Computed values

Calculations on TaNb2Ge2 (P4/mbm) with r²SCAN+SOC yield a DOS within ~0.2 eV of EF of 0.517 states/eV per atom.
Calculations on a (110)-cut slab of NiAlP (about 12 Å thick (on the ordered crystal's own axes), with In for the outermost Al) with SOGGA yield a DOS within ~0.2 eV of EF of 0.379 states/eV per atom.
Calculations on Zr4Ru (#87) with rev-vdW-DF2 yield a DOS within ~0.2 eV of EF of 1.140 states/eV per atom.
With v2-sregTM, we obtain for an Y2HfGa2(1 0 0) slab (#127) (10.9 Å film) a DOS within ~0.2 eV of EF of 1.097 states/eV per atom.
Calculations on the (0001) surface of CdSb2 (P-3m1) (21.9 Å film) with DFT-LDA yield a DOS within ~0.2 eV of EF of 0.599 states/eV per atom.
Calculations on the (110) surface of SrCa2Al (P4/mmm) (8.0 Å film) with DFT (PBEsol) yield a DOS within ~0.2 eV of EF of 1.026 states/eV per atom.
Calculations on NiGe (#129) with r²SCAN+rVV10 yield a DOS within ~0.2 eV of EF of 0.291 states/eV per atom and a ⟨vF⟩ of 6.392 10⁵ m/s.
Calculations on an In5Bi(10-10) slab (#155) (6.6 Å film) with HSE06 hybrid DFT (remark: doubtful: the cells may differ in a second way, such as a distortion that only some of them made, so their differences needn't come from the stated change) yield a DOS within ~0.2 eV of EF of 0.350 states/eV per atom.